Calculated properties

GGA-PBE run on BiMn3Pd2Sb [Fd-3m] finished: highest spin moment of any atom = 3.510 μ_B
PBE+D3(BJ) run on Cd3Ga2O8Sn [Cm], -1% (100) biaxial strain finished: conduction-band effective mass = 0.13 m_e
PBEsol+SOC run on S8Sn3Ti [R-3m] finished: directional harmonic mean hole mass ⟨1/mh*⟩⁻¹ = 1.275 m_e
GGA-PBE run on Au2CoIn3 [P3m1] finished: spin polarisation near the Fermi level = -33.98 %, highest spin moment of any atom = 1.497 μ_B
GGA-PBEsol run on rock salt ClLi [Fm-3m], -1% (001) biaxial strain finished: lowest optical-branch frequency at the BZ center (negative for an imaginary mode) = 186.3 cm-1, relative permittivity εr (electronic contribution, averaged over directions) = 3.087, long-wavelength refractive index n∞ averaged over polarisation directions = 1.757, extraordinary minus ordinary refractive index = 0.003; vs observed: unstrained ClLi (Fm-3m): electronic permittivity 2.78, refractive index 1.662 (at 589 nm, 298 K)
GGA-PBEsol run on Ba2ZrPbO6 [P4/mmm] (remark: doubtful) finished: directional harmonic mean hole mass ⟨1/mh*⟩⁻¹ = 0.827 m_e
GGA-PBEsol run on CoRh [P-6m2], (0001)-plane biaxial strain: +2%, cell clamped out of plane finished: density of states within about 0.2 eV of the Fermi energy = 1.135 states/eV per atom, average vF = 3.465 10⁵ m/s, spin polarisation near the Fermi level = -23.91 %, highest spin moment of any atom = 2.012 μ_B
r²SCAN run on Ba2HfO6Ru [P4/mmm], -0.8% (001) biaxial strain (remark: not the ground state) finished: out-of-plane strain ε⊥ for the (001) orientation = 0.642 %
GGA-PBEsol run on C2SiTi [R3m] (remark: doubtful: it includes the strain energy of another functional's geometry) finished: formation energy from the elements = -0.09 eV atom⁻¹
MACE-MPA-0 (machine-learned potential) run on KLaO6Ti2 [P4/mmm], input geometry with Cm symmetry finished: V/N = 12.2 Å^3/atom
GGA-PBE run on ScInN2 [R-3m] finished: elastic constant C33 = 332.1 GPa, elastic constant C44 = 76.47 GPa, Poisson's ratio νH in the Hill approximation = 0.258, longitudinal sound velocity vl (polycrystalline) = 6.978 km s⁻¹, transverse wave speed cT in a polycrystalline solid = 3.983 km s⁻¹, Debye temperature from elastic wave velocities = 569.8 K
GGA-PBE run on HfO8Ti2Zr [C222] finished: formation energy from the elements = -3.27 eV atom⁻¹
SevenNet-l3i5 (machine-learned potential) run on TaMoCSi [R3m] finished: V/N = 13.5 Å^3/atom
PBE+U run on Mn2O7Os2 [Fd-3m] finished: formation energy from the elements = -1.62 eV atom⁻¹
PBE+D3 run on InKSe2 [I-42d] finished: formation energy from the elements = -0.96 eV atom⁻¹
SevenNet-l3i5 (machine-learned potential) run on O4SiSn [C2] finished: V/N = 19.2 Å^3/atom